Computed values

We ran DFT (r2SCAN) on Y3CNF2 (P2/m) and found that its energy of formation is -2.46 eV per atom. When 4H-SiC:Al ([Al] = 10^20.3 cm⁻³, growth temperature 2100 °C, anion share 1) is calculated with HSE06 defect energies in mass action (remark: in holes, at the solubility limit), the log10 of the doping limit per cm³ is 19.20. We ran r2SCAN+rVV10 on Tl2CdO2Cl4 (Cm) and found that its density is 5.92 g/cm³, its energy above competing phases is 37 meV/atom and its cohesive energy is 2.92 eV/atom. In the lab, Mo3Al (Pm-3n) shows a band gap of 0 eV (A15, a metal, no gap). When A15 Mo<sub>3</sub>Al (Pm-3n) is calculated with DFT (r2SCAN), the calculated band gap is 0.00 eV. We ran r2SCAN+rVV10 on TlZnBr3 (P212121) and found that its net moment is 0.00 μB per atom. We ran DFT (r2SCAN) on MoNiB (Cmcm) and found that its calculated band gap is 0.00 eV. We ran DFT-PBE on CsNi2Se2 (I4/mmm) and found that its volume is 23.4 Å³ per atom. When the AuGaO<sub>2</sub>(11-20) surface (R-3m) is calculated with r2SCAN+rVV10, the surface energy is 1.40 J/m².